Calculated properties

| crystal | case | functional | remark | ¹⁷O quadrupole coupling constant [MHz] | net spin within the atom's Voronoi cell [electrons] |
|---|---|---|---|---|---|
| baddeleyite-type HfO₂ | Sc-for-Hf substitution, charge +1, spin 1, about C1 symmetry, nucleus: O with 3 Hf at 2.04 to 2.21 Å, 2.64 Å from the atom with the most spin | r2SCAN on HSE06 geometries | a lower, rearranged state exists | -1.77 | 0.098 |